a collision-limit estimate on PBE0-D3(BJ) run on the gas-phase reaction La(vinyl)3 → La(vinyl)2 + vinyl (remark: not checked against measurements) finished: log10 of an upper bound on the high-pressure rate constant in s⁻¹ (200 °C) = -16.1, log10 of an upper bound on the high-pressure rate constant in s⁻¹ (300 °C) = -10.0, log10 of an upper bound on the high-pressure rate constant in s⁻¹ (400 °C) = -5.8
a collision-limit estimate on r2SCAN-D4//PBE0-D3(BJ) run on gas-phase reaction HfCp2(OiPr)2 → HfCp2(OiPr) + OiPr (remark: not checked against measurements) finished: log10 of an upper bound on the high-pressure rate constant in s⁻¹ (200 °C) = -24.3, log10 of an upper bound on the high-pressure rate constant in s⁻¹ (300 °C) = -16.5, log10 of an upper bound on the high-pressure rate constant in s⁻¹ (400 °C) = -11.0
a collision-limit estimate on r2SCAN-D4//PBE0-D3(BJ) run on gas-phase reaction ZnBr2 → ZnBr + Br (remark: not checked against measurements) finished: log10 of an upper bound on the high-pressure rate constant in s⁻¹ (200 °C) = -24.0, log10 of an upper bound on the high-pressure rate constant in s⁻¹ (300 °C) = -16.8, log10 of an upper bound on the high-pressure rate constant in s⁻¹ (400 °C) = -11.8
a collision-limit estimate on ωB97M(2)//PBE0-D3(BJ) run on gas-phase reaction Ag(hfac)(C2Me2) → Ag(hfac) + butyne, C2Me2: 2-butyne, butyne: 2-butyne, hfac: hexafluoroacetylacetonato (remark: not checked against measurements) finished: log10 of an upper bound on the high-pressure rate constant in s⁻¹ (200 °C) = 5.5, log10 of an upper bound on the high-pressure rate constant in s⁻¹ (300 °C) = 7.7, log10 of an upper bound on the high-pressure rate constant in s⁻¹ (400 °C) = 9.3
a collision-limit estimate on ωB97M(2)//PBE0-D3(BJ) run on gas-phase reaction SiCl3(NHtBu) → SiCl3 + NHtBu (remark: not checked against measurements) finished: log10 of an upper bound on the high-pressure rate constant in s⁻¹ (200 °C) = -29.1, log10 of an upper bound on the high-pressure rate constant in s⁻¹ (300 °C) = -20.5, log10 of an upper bound on the high-pressure rate constant in s⁻¹ (400 °C) = -14.4
a collision-limit estimate on r2SCAN-D4//PBE0-D3(BJ) run on gas-phase reaction AlCpMe2 → AlMe2 + Cp (remark: not checked against measurements) finished: log10 of an upper bound on the high-pressure rate constant in s⁻¹ (200 °C) = -15.6, log10 of an upper bound on the high-pressure rate constant in s⁻¹ (300 °C) = -9.5, log10 of an upper bound on the high-pressure rate constant in s⁻¹ (400 °C) = -5.2
a collision-limit estimate on ωB97M(2)//PBE0-D3(BJ) run on gas-phase reaction SbMe2I → SbMe2 + I (remark: not checked against measurements) finished: log10 of an upper bound on the high-pressure rate constant in s⁻¹ (200 °C) = -9.7, log10 of an upper bound on the high-pressure rate constant in s⁻¹ (300 °C) = -5.2, log10 of an upper bound on the high-pressure rate constant in s⁻¹ (400 °C) = -2.1
a collision-limit estimate on PBE0-D3(BJ) run on gas-phase reaction GaCl2(NEtMe) → GaCl2 + NEtMe (remark: not checked against measurements) finished: log10 of an upper bound on the high-pressure rate constant in s⁻¹ (200 °C) = -12.6, log10 of an upper bound on the high-pressure rate constant in s⁻¹ (300 °C) = -7.0, log10 of an upper bound on the high-pressure rate constant in s⁻¹ (400 °C) = -3.1
a collision-limit estimate on CCSD(T)//PBE0-D3(BJ) run on gas-phase reaction Ir(MeCp)(C2H4)2 → Ir(C2H4)2 + MeCp (remark: not checked against measurements) finished: log10 of an upper bound on the high-pressure rate constant in s⁻¹ (200 °C) = -20.1, log10 of an upper bound on the high-pressure rate constant in s⁻¹ (300 °C) = -13.0, log10 of an upper bound on the high-pressure rate constant in s⁻¹ (400 °C) = -8.0
a collision-limit estimate on r2SCAN-D4//PBE0-D3(BJ) run on gas-phase reaction Ge(Me-amd)2 → Ge(Me-amd) + Me-amd, Me-amd: N,N'-dimethylacetamidinato (remark: not checked against measurements) finished: log10 of an upper bound on the high-pressure rate constant in s⁻¹ (200 °C) = -9.8, log10 of an upper bound on the high-pressure rate constant in s⁻¹ (300 °C) = -4.5, log10 of an upper bound on the high-pressure rate constant in s⁻¹ (400 °C) = -0.7
a collision-limit estimate on ωB97M(2)//PBE0-D3(BJ) run on gas-phase reaction SbMe2(OSiMe3) → SbMe2 + OSiMe3 (remark: not checked against measurements) finished: log10 of an upper bound on the high-pressure rate constant in s⁻¹ (200 °C) = -21.9, log10 of an upper bound on the high-pressure rate constant in s⁻¹ (300 °C) = -14.7, log10 of an upper bound on the high-pressure rate constant in s⁻¹ (400 °C) = -9.6
a collision-limit estimate on ωB97M-V//PBE0-D3(BJ) run on gas-phase reaction Ru(EtCp)(dmpd) → Ru(EtCp) + dmpd, dmpd: 2,4-dimethylpentadienyl (remark: not checked against measurements; unsure, as CCSD(T) disagrees) finished: log10 of an upper bound on the high-pressure rate constant in s⁻¹ (200 °C) = -33.9, log10 of an upper bound on the high-pressure rate constant in s⁻¹ (300 °C) = -24.2, log10 of an upper bound on the high-pressure rate constant in s⁻¹ (400 °C) = -17.4
a collision-limit estimate on ωB97M-V//PBE0-D3(BJ) run on gas-phase reaction VOCl3 → VCl3 + O (remark: not checked against measurements; unsure, as CCSD(T) disagrees) finished: log10 of an upper bound on the high-pressure rate constant in s⁻¹ (200 °C) = -35.7, log10 of an upper bound on the high-pressure rate constant in s⁻¹ (300 °C) = -26.3, log10 of an upper bound on the high-pressure rate constant in s⁻¹ (400 °C) = -19.8
a collision-limit estimate on ωB97M(2)//PBE0-D3(BJ) run on gas-phase reaction AlMe2Cl(py) → AlMe2Cl + pyridine, py: pyridine (remark: not checked against measurements) finished: log10 of an upper bound on the high-pressure rate constant in s⁻¹ (200 °C) = 4.8, log10 of an upper bound on the high-pressure rate constant in s⁻¹ (300 °C) = 7.2, log10 of an upper bound on the high-pressure rate constant in s⁻¹ (400 °C) = 8.8
a collision-limit estimate on PBE0-D3(BJ) run on gas-phase reaction GaMeCl2 → GaCl2 + Me (remark: not checked against measurements) finished: log10 of an upper bound on the high-pressure rate constant in s⁻¹ (200 °C) = -16.0, log10 of an upper bound on the high-pressure rate constant in s⁻¹ (300 °C) = -10.1, log10 of an upper bound on the high-pressure rate constant in s⁻¹ (400 °C) = -5.9
a collision-limit estimate on PBE0-D3(BJ) run on gas-phase reaction AsH2(NHMe) → AsH2 + NHMe (remark: not checked against measurements) finished: log10 of an upper bound on the high-pressure rate constant in s⁻¹ (200 °C) = -7.9, log10 of an upper bound on the high-pressure rate constant in s⁻¹ (300 °C) = -3.3, log10 of an upper bound on the high-pressure rate constant in s⁻¹ (400 °C) = -0.1
a collision-limit estimate on ωB97M-V//PBE0-D3(BJ) run on gas-phase reaction RuCl3 → RuCl2 + Cl (remark: not checked against measurements; spin-orbit coupling is treated only roughly) finished: log10 of an upper bound on the high-pressure rate constant in s⁻¹ (200 °C) = -10.0, log10 of an upper bound on the high-pressure rate constant in s⁻¹ (300 °C) = -5.6, log10 of an upper bound on the high-pressure rate constant in s⁻¹ (400 °C) = -2.5
a collision-limit estimate on PBE0-D3(BJ) run on gas-phase reaction SiH2(NHtBu)2 → SiH(NHtBu)2 + H (remark: not checked against measurements) finished: log10 of an upper bound on the high-pressure rate constant in s⁻¹ (200 °C) = -23.8, log10 of an upper bound on the high-pressure rate constant in s⁻¹ (300 °C) = -16.7, log10 of an upper bound on the high-pressure rate constant in s⁻¹ (400 °C) = -11.7
a collision-limit estimate on ωB97M(2)//PBE0-D3(BJ) run on gas-phase reaction Zn(EtCp)2 → Zn(EtCp) + EtCp (remark: not checked against measurements) finished: log10 of an upper bound on the high-pressure rate constant in s⁻¹ (200 °C) = -7.3, log10 of an upper bound on the high-pressure rate constant in s⁻¹ (300 °C) = -2.4, log10 of an upper bound on the high-pressure rate constant in s⁻¹ (400 °C) = 1.0
a collision-limit estimate on r2SCAN-D4//PBE0-D3(BJ) run on the gas-phase reaction In(dmamp) → In + dmamp, dmamp: 1-dimethylamino-2-methyl-2-propoxo (remark: not checked against measurements; spin-orbit coupling is treated only roughly) finished: log10 of an upper bound on the high-pressure rate constant in s⁻¹ (200 °C) = -20.2, log10 of an upper bound on the high-pressure rate constant in s⁻¹ (300 °C) = -13.7, log10 of an upper bound on the high-pressure rate constant in s⁻¹ (400 °C) = -9.1
a collision-limit estimate on ωB97M(2)//PBE0-D3(BJ) run on gas-phase reaction GaMe2(hfac) → GaMe2 + hfac, hfac: hexafluoroacetylacetonato (remark: not checked against measurements) finished: log10 of an upper bound on the high-pressure rate constant in s⁻¹ (200 °C) = -32.4, log10 of an upper bound on the high-pressure rate constant in s⁻¹ (300 °C) = -23.1, log10 of an upper bound on the high-pressure rate constant in s⁻¹ (400 °C) = -16.5
a collision-limit estimate on ωB97M-V//PBE0-D3(BJ) run on gas-phase reaction Ti(C5Me5)(OMe)3 → Ti(OMe)3 + C5Me5 (remark: not checked against measurements; unsure, as CCSD(T) disagrees) finished: log10 of an upper bound on the high-pressure rate constant in s⁻¹ (200 °C) = -7.2, log10 of an upper bound on the high-pressure rate constant in s⁻¹ (300 °C) = -1.9, log10 of an upper bound on the high-pressure rate constant in s⁻¹ (400 °C) = 1.8
a collision-limit estimate on ωB97M-V//PBE0-D3(BJ) run on the gas-phase reaction Pt(CO)3(PH3) → Pt(CO)2(PH3) + CO (remark: not checked against measurements; at the collision or kT/h limit) finished: log10 of an upper bound on the high-pressure rate constant in s⁻¹ (300 °C) = 13.1, log10 of an upper bound on the high-pressure rate constant in s⁻¹ (400 °C) = 13.1
a collision-limit estimate on r2SCAN-D4//PBE0-D3(BJ) run on gas-phase reaction PbI3 → PbI2 + I (remark: not checked against measurements) finished: log10 of an upper bound on the high-pressure rate constant in s⁻¹ (200 °C) = 7.9, log10 of an upper bound on the high-pressure rate constant in s⁻¹ (300 °C) = 9.3, log10 of an upper bound on the high-pressure rate constant in s⁻¹ (400 °C) = 10.4
a collision-limit estimate on PBE0-D3(BJ) run on gas-phase reaction GaH3(CO) → GaH3 + CO (remark: not checked against measurements) finished: log10 of an upper bound on the high-pressure rate constant in s⁻¹ (200 °C) = 11.9, log10 of an upper bound on the high-pressure rate constant in s⁻¹ (300 °C) = 12.5, log10 of an upper bound on the high-pressure rate constant in s⁻¹ (400 °C) = 13.0
a collision-limit estimate on CCSD(T)//PBE0-D3(BJ) run on the gas-phase reaction Zn(allyl)2 → Zn(allyl) + allyl (remark: not checked against measurements; the program warned about an electronic state) finished: log10 of an upper bound on the high-pressure rate constant in s⁻¹ (200 °C) = -8.2, log10 of an upper bound on the high-pressure rate constant in s⁻¹ (300 °C) = -3.4, log10 of an upper bound on the high-pressure rate constant in s⁻¹ (400 °C) = 0.0
a collision-limit estimate on r2SCAN-D4//PBE0-D3(BJ) run on gas-phase reaction Pd(PMe3)4 → Pd(PMe3)3 + PMe3 (remark: not checked against measurements) finished: log10 of an upper bound on the high-pressure rate constant in s⁻¹ (200 °C) = 11.4
a collision-limit estimate on CCSD(T)//PBE0-D3(BJ) run on gas-phase reaction [Mg(NCO)2]2 → 2 Mg(NCO)2 (remark: not checked against measurements) finished: log10 of an upper bound on the high-pressure rate constant in s⁻¹ (200 °C) = -5.8, log10 of an upper bound on the high-pressure rate constant in s⁻¹ (300 °C) = -1.7, log10 of an upper bound on the high-pressure rate constant in s⁻¹ (400 °C) = 1.1
a collision-limit estimate on PBE0-D3(BJ) run on gas-phase reaction TiMe(OMe)3 → TiMe(OMe)2 + OMe (remark: not checked against measurements) finished: log10 of an upper bound on the high-pressure rate constant in s⁻¹ (200 °C) = -24.3, log10 of an upper bound on the high-pressure rate constant in s⁻¹ (300 °C) = -16.6, log10 of an upper bound on the high-pressure rate constant in s⁻¹ (400 °C) = -11.1
a collision-limit estimate on PBE0-D3(BJ) run on gas-phase reaction SiMe3F → SiMe2F + Me (remark: not checked against measurements) finished: log10 of an upper bound on the high-pressure rate constant in s⁻¹ (200 °C) = -23.3, log10 of an upper bound on the high-pressure rate constant in s⁻¹ (300 °C) = -16.0, log10 of an upper bound on the high-pressure rate constant in s⁻¹ (400 °C) = -10.8
a collision-limit estimate on PBE0-D3(BJ) run on gas-phase reaction Co(CO)2(NO)(PH3) → Co(CO)(NO)(PH3) + CO (remark: not checked against measurements; the functionals disagree widely) finished: log10 of an upper bound on the high-pressure rate constant in s⁻¹ (200 °C) = 2.2, log10 of an upper bound on the high-pressure rate constant in s⁻¹ (300 °C) = 5.1, log10 of an upper bound on the high-pressure rate constant in s⁻¹ (400 °C) = 7.1
a collision-limit estimate on ωB97M(2)//PBE0-D3(BJ) run on gas-phase reaction TaF4(OEt) → TaF3(OEt) + F (remark: not checked against measurements) finished: log10 of an upper bound on the high-pressure rate constant in s⁻¹ (200 °C) = -47.1, log10 of an upper bound on the high-pressure rate constant in s⁻¹ (300 °C) = -35.9, log10 of an upper bound on the high-pressure rate constant in s⁻¹ (400 °C) = -28.0